Al3V (I4/mmm, #139), anti-site disordering, D0₂₂, LRO parameter 0.00 on a scale from 0 (random) to 1 (ordered), ferromagnetic initial moments by PBEsol (remark: a cell changed shape, which a film might not allow) => density 3.68 g/cm³, volume change from the perfect crystal with as many sites (uncertain by 0.5 points or more) 3.3 %
(001)-oriented Si with an otherwise H-saturated 2×1 surface reconstruction, reaction SnH3* + H* → SnH2* + H2(g) (elimination from an adsorbed fragment; the group's H leaves with the other site's H) at the two atoms of one dimer (Si-SnH3 and Si-H), computational cell spanning 2.36 nm^2 by HSE06-D3(BJ)//r2SCAN+rVV10 (remark: its k-points omit Γ, so the gap may be too wide; the path's product lies well above the lowest) => calculated gap of the thin slab with its surface states (after the step, with any gaseous product gone) 1.57 eV, highest occupied level of the slab (after the step, with any gaseous product gone, relative to vacuum) -5.33 eV, lowest unoccupied level of the slab (after the step, with any gaseous product gone, relative to vacuum) -3.76 eV
Cu/Al(111) (single adatom, 3% biaxial compression) by r2SCAN+rVV10 (remark: this method missed its lab check on metal adatoms) => adsorption energy from the free atom (negative if bound) -2.888 eV
TiN(111) terminated by a full NH layer at the next N lattice sites, reaction N-H* + SiH2(NEt2)2 → N-SiH2(NEt2)* + HNEt2 (first ligand exchange), 0.93 nm² simulation cell by r2SCAN+rVV10 => length of the new Si-N bond in the product 1.76 Å
outward migration of nitrogen at Mo(111), N coverage 9.7 atoms/nm² (5 per cell), most weakly bound atom moving from its most stable subsurface site (depth ≤ 2.15 Å) to its most stable surface site, the rest staying adsorbed by RPBE on rescaled rev-vdW-DF2 geometries (remark: not checked against measurements; the layer reconstructs the surface, and other reconstructions may be lower; metastable, as a structure with one of the layer's atoms under the surface lies lower; a whole plane shifted sideways, so it may depend on the slab's size; the saddle leads to a state with another adatom moved) => overall barrier (without zero-point energy) 1.14 eV
monoclinic ZrO2(001) bearing 7.5 bridging OH per nm² (hydroxylated), reaction O-Zr(NMe2)3* + H2O → O-Zr(NMe2)2(OH)* + HNMe2 (co-reactant's ligand exchange; following O-H* + Zr(NMe2)4 → O-Zr(NMe2)3* + HNMe2; the grafted Zr is bonded to two O and one OH of the surface), computational cell spanning 1.07 nm^2 by HSE06-D3(BJ)//r2SCAN+rVV10 (remark: not checked against measurements) => adsorption energy before reaction (negative if bound) -0.85 eV, reaction energy (from the separated reactants to the separated products) -0.36 eV, reaction energy (from the separated reactants to the separated products, at the best site found) -0.89 eV, reaction energy (from the separated reactants to the adsorbed products, before desorption) -1.32 eV, desorption energy of the gaseous product 0.96 eV
4H-SiC (P63mc), Be on Si's site next to interstitial F, in its lowest form at each charge by DD-r2SCAN (remark: not checked against measurements) => relaxation volume (charge 0) 8.9 Å³, slope of the formation energy with tensile biaxial strain in the (001) plane (charge 0) -128 meV/%, slope of the formation energy with tensile strain under uniaxial stress along [100] (charge 0, minimum over orientations) -70 meV/%, slope of the formation energy with tensile strain under uniaxial stress along [100] (charge 0, maximum over orientations) -13 meV/%
amorphous In-Ga-Zn oxide (In:Ga:Zn = 1:4:1), In atom (with a share of the trapped electrons; neighbours O at 2.14, 2.23, 2.42 and 2.47 Å; nearest metal Zn at 2.71 Å; 4.24 Å from the defect) at interstitial H (charge -1; as a hydroxyl; nearest metals Ga at 2.4 Å, Zn at 2.5 Å, Ga at 2.8 Å, In at 2.8 Å and Zn at 3.0 Å) by r²SCAN (remark: not checked against measurements; a learned potential made the glass; metals trap two of the electrons, and in HSE06 such forms are almost never as stable as charge +1; without the cell's charged background, about 0.2 eV higher per unit of positive charge; with the core hole its sign may differ) => initial-state In 1s binding-energy shift (relative to its element's mean in the defect-free film) 0.01 eV, initial-state In 1s binding-energy shift (relative to the same atom without the defect) -0.28 eV
amorphous In-Ga oxide (In:Ga = 3:1), In atom (bonded to 6 O at 2.06 to 2.48 Å), defect-free, quenched sample 5 by HSE06 on r2SCAN geometries (remark: such values missed their lab check, which had only other elements; a learned potential made the glass) => quadrupole coupling C_Q of ¹¹⁵In 324 MHz
amorphous 1:1:4 indium-gallium-zinc oxide, O atom (bonded to 2 In and 2 Zn; 3.00 Å from the defect) at an O vacancy holding one H (charge +1; as H on metal; the missing O was bonded to 1 In, 1 Ga and 2 Zn; nearest metals Ga at 1.8 Å, Zn at 2.0 Å, In at 2.5 Å, Zn at 2.6 Å and Ga at 3.2 Å) by HSE06 on r2SCAN geometries (remark: such values missed their lab check; a learned potential made the glass) => quadrupole coupling C_Q of ¹⁷O -2.43 MHz
vacancy-compensated Ba-doped Pca2₁ Hf0.5Zr0.5O2, Ba on 3.12% of cation sites and vacancies on 1.56% of O sites, (111) film, in-plane biaxial strain -1%, a single quasi-random Zr16Hf15BaO63 configuration, best (lowest) unconstrained path found for reversing P in 32 f.u. by PBEsol (remark: not checked against measurements) => switching barrier 34.8 meV per formula unit
Li-for-W substitution in amorphous W64B20N16, site-averaged by RPBE on r2SCAN geometries (remark: not checked against measurements; a learned potential made the glass; only 2 sites gave a value; sites were chosen for an easy hop of the host's atom) => binding energy to a neighbouring W vacancy (positive if they attract) 0.39 eV, barrier to hop into a neighbouring W vacancy 0.23 eV, activation energy of the vacancy hop relative to W's own (barrier difference less binding) -0.87 eV
amorphous InGaZnO4 surface with 6.9 OH groups per nm², band of the Al-O stretch of O bonded to Al and two Zn (mixed with the skeletal bend at Zn bonded to four O; one mode per cell) at the reacting site before the step O-AlCl2* + H2O → O-AlCl(OH)* + HCl (earlier: AlCl3 monomer binds at O-H and loses Cl as HCl), slab model with a cell area of 1.2 nm² by rev-vdW-DF2 (remark: such values missed their lab check in r2SCAN+rVV10; one small patch, and a learned potential made the glass) => harmonic wavenumber 810 cm-1
ferroelectric o-phase (Pca21) ZrO2 (001) layer between two grounded Mo (110) contacts, 8 cation planes thick, bcc Mo strained to fit the film, abrupt single-domain model, polarization counted from cubic fluorite, with 1/2 O added for each outermost cation at its top interface, polarized toward the top interface by PBEsol on r2SCAN+rVV10 geometries (remark: not checked against measurements; includes any change in the interface's reconstruction) => energy change from the stoichiometric interface (relative to O2 at 0 K, uncorrected) -4.17 eV per O added
the aqueous cleavage of the Si-H bond of SiH(SiH3)2-H (a cluster model of silicon) by HF, 4 further explicit waters, etchant at 1 mol/L, associative path by DLPNO-CCSD(T)/CBS//B3LYP-D4 plus ωB97M-V/SMD solvation (remark: this method missed its lab check; the change with temperature is unreliable) => log10 of the Eyring rate per bond in s⁻¹ (80 °C, 1 mol/L of etchant) -3.6
MgZnO2 in space group Pmc2₁ with 3.12% Sb substitution on the Mg sublattice, 6.6×10²⁰ cm⁻³, ordered-alloy model without spin-orbit coupling, periodic arrangement of neutral dopant atoms, undoped bulk r2SCAN cell dimensions by r²SCAN (remark: not checked against measurements) => Fermi level above the conduction band edge 0.600 eV
(Be, Zr)-codoped w-GaN with Be on 16.7% and Zr on 16.7% of cation sites, stress-free, single Ga32Be8Zr8N48 special quasirandom structure, lowest-barrier path found without constraints for polarization reversal in 48 formula units by PBEsol (remark: not checked against measurements) => switching barrier 71.6 meV per formula unit
oxygen vacancy near the interface between HfO2 and Ga-terminated GaAs(001), 2.3 Å into the amorphous HfO2 from interface 2, the lower cation-terminated (001) face of GaAs against HfO2, at a site bonded to 3 Hf by HSE06 (remark: one site in one model; one charge is only metastable; the defect moves or rebonds away from this site; not converged with the cell's size; a charge may be bound only by the small cell; a lower structure may be missing; this method missed its lab check; includes rebonding) => vertical level above valence band of GaAs (charge +1 to +2) 1.09 eV, relaxation energy after the vertical transition (charge +1 to +2) 1.44 eV, mass-weighted displacement ΔQ between the charge states (+2/+1) 5.9 amu^½ Å
H* on Sc-precovered, Al/Sc-terminated Al3Sc(111) (6.9 Sc*/nm²), periodic surface cell of 1.16 square nanometres by RPBE//rev-vdW-DF2 (remark: the same calculation in rev-vdW-DF2 missed its lab check on clean surfaces; the program warned about an electronic state) => formation energy (against H2(g)) -0.98 eV, change in adsorption energy from the clean surface (positive if weaker) -0.68 eV
zinc blende ZnO co-doped with 4.17% Li and 4.17% Al on the cation sites, cell and ions relaxed to zero stress, single Zn44Li2Al2O48 SQS cell by PBEsol (remark: not checked against measurements) => lattice constant a 4.531 Å
bare (10-10) face of beta-Si3N4, surface N atom (bonded to 2 Si, and to Al of the adsorbate; level with the adsorbate-free surface's top heavy atom; one of 2 alike) beside reacted AlCl3 (split into AlCl (on N) and 2 × Cl (on Si)), coverage = 0.76/nm2 by r2SCAN ΔSCF on r2SCAN+rVV10 geometries (remark: its lab check passed, but had no case like this; other products may be lower) => core-level N 1s binding energy (from the vacuum level of the adsorbate-free surface, calibrated to one measured line) 402.63 eV, core-level N 1s binding-energy shift (relative to the substrate's own line) -0.89 eV, initial-state part of the N 1s shift (relative to the substrate's own line) -0.99 eV, final-state (screening) part of the N 1s shift (relative to the substrate's own line) 0.10 eV
single Fe adatom at a triangular-microfacet step edge (B step) on the (111) face of Ag by r2SCAN+rVV10 => energy at the step's foot relative to the terrace -0.694 eV
gas-phase reaction of MoO2I2 with HN(CH3)2 giving MoO2(N(CH3)2)I and HI by transition-state theory with Eckart tunneling on CCSD(T)//ωB97X-D3(BJ) (remark: the same calculation in ωB97M-V missed its lab check on rates; its basis overbinds saddles with such heavy atoms, so the barrier is probably too low) => log10 of the rate constant in cm³ molecule⁻¹ s⁻¹ (100 °C, high-pressure limit) -18.9, log10 of the rate constant in cm³ molecule⁻¹ s⁻¹ (200 °C, high-pressure limit) -18.0, log10 of the rate constant in cm³ molecule⁻¹ s⁻¹ (300 °C, high-pressure limit) -17.3, log10 of the rate constant in cm³ molecule⁻¹ s⁻¹ (400 °C, high-pressure limit) -16.8
clean Ir(111), Ti atom (bonded to 4 I, and to 4 Ir of the surface) of intact adsorbed TiI4, coverage = 0.98/nm2 by r2SCAN ΔSCF on r2SCAN+rVV10 geometries (remark: not checked against measurements; partly dissociated, with a bond stretched by over 18%; at best metastable, as a reacted form is lower; less sure for a transition metal in a compound) => core-level Ti 2p3/2 binding-energy shift (relative to Ti bonded to 4 I in gaseous titanium tetraiodide, after adding the adsorbate-free surface's work function) -3.05 eV, initial-state part of the Ti 2p3/2 shift (relative to Ti bonded to 4 I in gaseous titanium tetraiodide, after adding the adsorbate-free surface's work function) -0.44 eV, final-state (screening) part of the Ti 2p3/2 shift (relative to Ti bonded to 4 I in gaseous titanium tetraiodide, after adding the adsorbate-free surface's work function) -2.61 eV